First-principles data

crystal & space group & functional & remark & net magnetic moment [μB per atom] \\
\hline
MnVSbO$_{6}$ & Pbcn, no. 60 & r2SCAN+U & the magnetic order is undecided & 0.6 \\
RbF·H2O & Pnma & HSE06 & - & 0.0 \\